Computed values

[GGA-PBEsol] Ru on the Co sublattice at the Σ3 (112)[1-10] symmetric tilt GB of CaF2-type CoSi2, one solute per 1.04 nm² of boundary area (remark: not checked against measurements): segregation energy from a substitutional site in bulk CoSi2 (negative if bound) (most stable site) = -0.95 eV
[r²SCAN] Ru substituting for Co at the coincidence interface of Si-terminated CoSi2(111) with N-terminated WC-type TaN(0001), solute substitution for Co at a distance of 1.0 Å from the interface plane, one solute per 0.86 nm², 7:12 surface-cell coincidence, 10.9° rotation, strain on TaN -2.2% and -2.2% (remark: not checked against measurements; an idealized interface, with no sites tried inside the TaN; a lower structure may exist; the clean interface may be only metastable): segregation energy from a substitutional site in bulk CoSi2 (negative if bound) = -1.15 eV